Rh4Ni2In2BC (space group I4/mmm, tetragonal) | hybrid DFT (HSE06) | density of states within about 0.2 eV of the Fermi energy: 0.330 states/eV per atom
Co4PtPdNi2 (space group Cmmm), at 10 GPa | vdW-DF-cx | density of states within about 0.2 eV of the Fermi energy: 1.091 states/eV per atom | spin polarisation in the vicinity of the Fermi level: -70.85 % | largest local magnetic moment (spin contribution): 1.686 Bohr magnetons